DFT-r2SCAN run on Sc4Pd2Ga5 (P2/m) finished: width of hyperbolic range = 0.00 eV, mean interband ε2 from 800 to 2500 nm = 46
DFT-r2SCAN run on LaFe2Al9 (I41/amd) (remark: metallic, and in good metals electrons carry most of the heat) finished: bulk over shear modulus = 1.42, longitudinal sound speed = 6.32 km/s, transverse sound speed = 3.81 km/s, mean sound speed = 4.21 km/s, Debye temperature = 495 K, minimum lattice thermal conductivity = 1.2 W/(m K)
DFT-r2SCAN run on WFeCo (Imma, orthorhombic) finished: site moments (W) = 0.04 μB, site moments (Fe) = 2.52 μB, site moments (Co) = 1.66 μB
DFT-r2SCAN run on GaCr₃Se₅ (C2/m, monoclinic) finished: energy above hull = 90 meV/atom, cohesive energy = 3.59 eV/atom, density = 5.15 g/cm³
r2SCAN+rVV10 run on C6H9KO8 (P21) finished: elastic constant (C46) = 2.1 GPa
DFT-r2SCAN run on K₃Sc₃TiS₈ (R3̄m, rhombohedral) finished: mean Bader basin volume (K) = 20.9 Å³, mean Bader basin volume (Sc) = 10.1 Å³, mean Bader basin volume (Ti) = 9.1 Å³, mean Bader basin volume (S) = 30.6 Å³
r2SCAN+rVV10 run on CsHg₂AlSe₄ (I222, orthorhombic) finished: energy above hull = 28 meV/atom, cohesive energy = 2.89 eV/atom, density = 5.81 g/cm³, formation energy with spin-orbit coupling = -0.796 eV/atom
DFT-HSE06 run on SrMnHfN₃ (P2₁/m, monoclinic) finished: computed least direct gap = 1.39 eV, computed band gap with spin-orbit coupling = 1.17 eV